{"compound": "interstitial oxygen impurity just beneath the (111) face of platinum", "system": "2.1 × 10¹⁴ O atoms/cm², most stable position in the 2.15–4.3 Å depth range", "method": "rev-vdW-DF2", "height of the oxygen atom over the uppermost atoms of the pristine surface [angstrom]": -2.77, "shortest O–Pt distance [angstrom]": 2.00, "q_Bader(O) [e]": -0.71}
{"compound": "BPSG (Si₂₈B₆P₄O₇₅ model, Si:B:P = 14:3:2)", "system": "one HF molecule", "method": "r2SCAN on r2SCAN+rVV10 geometries", "remark": "not checked against measurements; the glass is a bond-switching model; for the intact gas, which may also react with the glass", "gas permeation barrier, taken as the maximum insertion energy along the easiest path through the glass with respect to the free gas (median of 5 supercells) [eV]": -0.01, "median diffusion barrier over 5 cells (highest point on the lowest-barrier path through the glass, relative to the lowest-energy site) [eV]": 0.70}
{"compound": "HfRuSi", "space_group": "Ima2", "system": "r2SCAN structure, axes c < a < b", "method": "r2SCAN meta-GGA", "a-axis ρ₀λ figure of merit in the constant-mean-free-path approximation [×10⁻¹⁶ Ω m²]": 14.3, "ρ₀λ product along b (constant mean free path approximation) [×10⁻¹⁶ Ω m²]": 78.4, "ρλ along the c axis at constant λ [×10⁻¹⁶ Ω m²]": 60.0, "ρλ (constant λ, from direction-averaged σ) [×10⁻¹⁶ Ω m²]": 30.2}
{"compound": "beta-SiC", "system": "H-vacancy pair (Hᵢ–V_C), 3C polytype, charge 0, spin 1/2, about C2v symmetry, nucleus: Si with 4 C at 1.89 Å, 3.01 Å from the atom with the most spin, mean of 2 alike", "method": "r2SCAN on HSE06 geometries", "remark": "the isotropic part lacks core polarization", "A_iso(²⁹Si) [MHz]": -22.7, "axial spin-dipolar term b of the ²⁹Si A-tensor (A∥ = a_iso + 2b) [MHz]": -2.27}
{"compound": "GaAs", "system": "H-vacancy pair (Hᵢ–V_As), q = -1, S = 1/2, approximately C1 symmetry", "method": "PBEsol on HSE06 geometries", "remark": "this charge is never the stable one", "total spin population on the As atoms [electrons]": 0.39, "total spin population on the Ga atoms [electrons]": 0.55, "total spin population on the H atoms [electrons]": 0.06}
{"compound": "Ru adatom on Pd(111)", "method": "RPBE", "remark": "the same calculation in r2SCAN+rVV10 missed its lab check on barriers; the slab's magnetism may be an artefact", "Ea for hopping along the fast-diffusion direction [eV]": 0.110}
{"compound": "*TaBr₂ → *TaBr + *Br on TaSi₂(101̄2) (Si-terminated)", "method": "harmonic transition-state theory on optB88-vdW//rev-vdW-DF2", "remark": "the same calculation in rev-vdW-DF2 missed its lab check on barriers", "log10 of the forward rate constant in s⁻¹ at 200 °C": 10.0, "log10 of the forward rate constant in s⁻¹ at 300 °C": 10.4, "log10 of the forward rate constant in s⁻¹ at 400 °C": 10.7, "base-10 logarithm of the per-site reverse rate constant in s⁻¹ at 300 °C and unit coverages": 10.0}
{"compound": "hydroxylated monoclinic HfO2(-111), with 2.3 terminal OH and 2.3 bridging OH per nm²", "system": "reaction O-H* + Ir(acac)3 → O-Ir(acac)2* + Hacac (first ligand exchange), 1.31 nm² cell", "method": "RPBE//r2SCAN+rVV10", "remark": "not checked against measurements", "E_des (product) [eV]": 0.03}
{"compound": "amorphous Si₃N₄ with surface densities of 4.3 NH₂ and 4.3 NH per nm²", "system": "tricarbonyl(1,3-cyclohexadiene)ruthenium adsorbed on a full inhibitor layer of acetylacetone (enol) (bound by Hacac + NH2* → C5H7O2* + NH3; 3.4 per nm²), less one molecule per cell,, 1.16 nm² surface unit cell", "method": "transition-state theory on rev-vdW-DF2//r2SCAN+rVV10", "remark": "not checked against measurements; one patch of a glass that a learned potential made; the slab has a lower form; with estimated vibrations", "Arrhenius activation energy Ea,des for desorption of the intact molecule, T = 250 °C [eV]": 0.57, "common logarithm of k_des in s⁻¹ for the molecularly adsorbed species leaving intact at 150 °C": 11.3, "common logarithm of k_des in s⁻¹ for the molecularly adsorbed species leaving intact at 250 °C": 12.6}
{"compound": "gaseous Si(SiH3)2⁺", "system": "doublet, cation of: bis(silyl)silicon", "method": "ωB97X-D3(BJ)", "E_ZPE [eV]": 1.345}
{"compound": "atomic fluorine overlayer on the silicon-terminated (210) face of TiSi (unit cell with b < c < a)", "system": "0.97 nm² surface supercell", "method": "RPBE//rev-vdW-DF2", "remark": "not checked against measurements", "average formation energy per adsorbate at a coverage of 1.0 nm⁻², relative to gas-phase F₂ [eV]": -3.93, "average formation energy per adsorbate at a coverage of 4.1 nm⁻², relative to gas-phase F₂ [eV]": -3.85}
{"compound": "Si", "system": "H in an interstitial position (Hᵢ), charge 0, spin 1/2, about D3d symmetry, nucleus: Si with 4 Si at 2.35 to 2.36 Å, 4.46 Å from the atom with the most spin, mean of 6 alike", "method": "r2SCAN on HSE06 geometries", "remark": "this charge is never the stable one; probably depends on the cell's size", "∫(ρ↑ − ρ↓) dV over the atom's Voronoi cell [electrons]": 0.003}
{"compound": "an isolated pair of neutral C and Kr atoms", "system": "lowest electronic state found, relative to the separate atoms", "method": "scalar-relativistic Hartree-Fock", "remark": "not checked against measurements", "interatomic potential energy U(r) at r = 0.4 Å [eV]": 914.0, "interatomic potential energy U(r) at r = 0.45 Å [eV]": 662.3, "interatomic potential energy U(r) at r = 0.5 Å [eV]": 492.3, "interatomic potential energy U(r) at r = 0.6 Å [eV]": 291.7, "interatomic potential energy U(r) at r = 0.7 Å [eV]": 183.9, "interatomic potential energy U(r) at r = 0.8 Å [eV]": 117.5}
{"compound": "OH-terminated amorphous SiO₂ (4.1 OH nm⁻²)", "system": "Cl atom (bonded to Hf; accepting an H bond from O; one of 4 alike) of intact adsorbed HfCl4, at a coverage of 0.69/nm²", "method": "PBEsol ΔSCF on r2SCAN+rVV10 geometries", "remark": "not checked against measurements; one small patch, and a learned potential made the glass; the surface is metastable, as it has a lower form", "Cl 2p3/2 core-level shift with respect to Hf-bound Cl in gaseous HfCl₄ [eV]": -1.97}
{"compound": "substitutional Ti at the Ni site 3.3 Å below the Ni/Si-terminated NiSi(010) surface", "system": "lattice parameters b < a < c", "method": "BEEF-vdW on rescaled rev-vdW-DF2 geometries", "remark": "the same calculation in rev-vdW-DF2 missed its lab check on pure metals", "Ti-for-Ni substitutional energy E_subst (reference states: pure solid Ti, pure ferromagnetic solid Ni) [eV]": 1.17, "segregation energy E_seg with respect to the same type of site at a depth of 5.0 Å (negative if this site is favoured) [eV]": -0.11}
{"compound": "gaseous MoCl(OMe)", "system": "name: chloro(methoxo)molybdenum", "method": "r2SCAN-D4//ωB97X-D3(BJ)", "remark": "not checked against measurements", "vertical ionization energy [eV]": 7.81, "adiabatic IP [eV]": 7.31, "electron affinity (vertical) [eV]": 0.64, "electron affinity (adiabatic) [eV]": 1.41, "anion vertical electron detachment energy (VEDE) [eV]": 1.92}
{"compound": "amorphous In-Ga oxide (In:Ga = 2:1)", "system": "O atom (bonded to 1 In and 2 Ga at 1.86 to 2.15 Å), defect-free, quenched sample 1", "method": "r2SCAN with semicore states", "remark": "such values missed their lab check; a learned potential made the glass", "oxygen-17 quadrupolar coupling C_Q [MHz]": 5.53}
{"compound": "gaseous V(NH2)⁺", "system": "cation of: amidovanadium", "method": "ωB97M-V//ωB97X-D3(BJ)", "ground state multiplicity M": 4}
{"compound": "H atom loss from gaseous ReH₄ to form ReH₃", "method": "PBE0-D3(BJ)//ωB97X-D3(BJ)", "remark": "not checked against measurements; a ground state's spin is unsure", "bond dissociation energy at 0 K [eV]": 2.69}
{"compound": "CH₂F₂ on H-terminated Si₀.₅Ge₀.₅(100)-(2×1), with one H per dimer atom", "system": "not dissociated, surface concentration 0.82E14 cm-2", "method": "RPBE-D3//r2SCAN+rVV10", "remark": "not checked against measurements; one random arrangement of the alloy", "adsorption energy E_ads (negative = exothermic) [eV]": -0.14}
{"compound": "amorphous Ga-Zn-O with Ga:Zn = 1:5", "system": "O atom (bonded to 1 Ga and 3 Zn at 1.91 to 2.03 Å), defect-free, melt-quenched sample 1", "method": "r2SCAN with semicore states", "remark": "such values missed their lab check; a learned potential made the glass", "oxygen-17 quadrupolar coupling C_Q [MHz]": -1.82}
{"compound": "GaP", "system": "P on the Ga site (P_Ga), defect charge of +2", "method": "r2SCAN meta-GGA", "remark": "such values missed their lab check, which had only other elements", "P 2p XPS binding energy shift from the pristine host (initial-state approximation, one atom 0.0 Å away from the defect center) [eV]": 3.63, "mean initial-state P 2p binding energy shift of 4 atoms at 2.2 Å from the defect centre, relative to the pristine crystal [eV]": 1.51, "mean initial-state Ga 2p binding energy shift of 11 atoms at 3.9 Å from the defect centre, relative to the pristine crystal [eV]": 0.71}
{"compound": "an isolated pair of neutral Sb and Hg atoms", "system": "lowest electronic state found, head-on collision, by centre-of-mass energy", "method": "scalar-relativistic r2SCAN", "remark": "not checked against measurements", "internuclear separation at closest approach for E = 1 eV [angstrom]": 2.330, "internuclear separation at closest approach for E = 3 eV [angstrom]": 2.092, "internuclear separation at closest approach for E = 10 eV [angstrom]": 1.823, "internuclear separation at closest approach for E = 30 eV [angstrom]": 1.568, "internuclear separation at closest approach for E = 100 eV [angstrom]": 1.286, "internuclear separation at closest approach for E = 300 eV [angstrom]": 1.033}
{"compound": "reaction Ti(CH3CH(CH3)O)2* → Ti(CH3CH(CH3)O)* + CH3CH(CH3)O* on Si-terminated C49-TiSi2(021) (axes a < c < b)", "method": "rev-vdW-DF2", "remark": "this method puts whole depositions too far uphill; the surface itself rearranges", "reaction energy with each species adsorbed separately [eV]": -0.22}
{"compound": "amorphous In₂O₃", "system": "O atom (bonded to 3 In; 3.79 Å from the defect) at an O vacancy (charge 0; the missing O was bonded to 3 In; nearest metals In at 1.7 Å, In at 2.0 Å, In at 2.6 Å, In at 3.8 Å and In at 3.8 Å)", "method": "r2SCAN meta-GGA", "remark": "not checked against measurements; a learned potential made the glass; it may ionize in a larger cell; with the core hole its sign may differ", "O 1s XPS binding energy shift (initial-state approximation) referenced to the mean of all O sites in the defect-free film [eV]": -0.07, "initial-state ΔBE(O 1s) vs. the same atom without the defect [eV]": -0.06}
{"compound": "NH₃-assisted hydrolysis of the Ga–As bond in the GaAs cluster model Ga(OH)₂(H₂O)-AsH₂ in aqueous solution", "system": "hydrolysis in 1 M etchant with 3 extra explicit solvent waters", "method": "LC-ωPBE-D3(BJ)/SMD//B3LYP-D4", "remark": "this method missed its lab check; a structure keeps a stray imaginary mode; includes the metal's uptake of water; the metal may hold too few waters", "relative Gibbs free energy of the intermediate at 25 °C (bond not yet cleaved, nothing new on the metal centre apart from water, separated reactants = 0) [kJ/mol]": 24.0}
{"compound": "CrB-type ScSi", "method": "TASK", "remark": "not checked against measurements", "ballistic conductance per unit area across the (111) plane [×10¹⁵ S/m²]": 0.599, "mean ballistic G/A, averaged over all planes [×10¹⁵ S/m²]": 0.491}
{"compound": "amorphous TiO₂ surface with an OH density of 4.1 nm⁻²", "system": "reaction O-H* + MoCl5 → O-MoCl4* + HCl at a full inhibitor layer of 3-hexyne (bound by hexyne + H* → C6H11*; 2.7 per nm²), 1.46 nm² slab cell, gas phase at 10 Pa", "method": "transition-state theory on rev-vdW-DF2//r2SCAN+rVV10", "remark": "not checked against measurements; from a constrained structure, not a true saddle; one patch of a glass that a learned potential made; with estimated vibrations", "activation energy for reaction out of the adsorbed state from the Arrhenius equation at 400 °C [eV]": 0.86, "log10(k/s⁻¹) from the adsorbed state at 400 °C": 6.8, "log10 of the reaction probability per impingement at T = 400 °C": -7.6}
{"compound": "the aqueous half-reaction [MoO2F4]²⁻ + H⁺ + e⁻ ⇌ [MoOF4(OH)]²⁻", "method": "ωB97M-V/SMD//B3LYP-D4 with no outer waters", "remark": "this method missed its lab check; the method's mean absolute error on like measurements is 0.49 V", "standard reduction potential vs. SHE [V]": 0.36}
{"compound": "clean AlAs(110)", "system": "reaction Si (adatom) + Al (top layer) → Si (top layer) + Al (adatom) (an adatom's exchange into the top layer), 1.36 nm² cell", "method": "transition-state theory on r2SCAN+rVV10", "remark": "not checked against measurements; a structure isn't fully relaxed", "log k (base 10, s⁻¹), 400 °C": 2.6, "log k (base 10, s⁻¹), 550 °C": 4.5, "log k (base 10, s⁻¹), 700 °C": 5.8}
{"compound": "the gas-phase reaction ZrCl3(SH) → ZrCl3 + SH", "method": "a collision-limit estimate on ωB97M-V//PBE0-D3(BJ)", "remark": "not checked against measurements", "log10(k∞,max/s⁻¹) at 200 °C": -22.3, "log10(k∞,max/s⁻¹) at 300 °C": -15.5, "log10(k∞,max/s⁻¹) at 400 °C": -10.7}
{"compound": "tetragonal WSi₂", "space_group": "I4/mmm, no. 139", "system": "substitutional In on the W site (In_W)", "method": "PBEsol on r2SCAN geometries", "remark": "not checked against measurements; may not be converged with the cell's size", "In impurity formation energy, referenced to bulk In and bulk W [eV]": 5.23}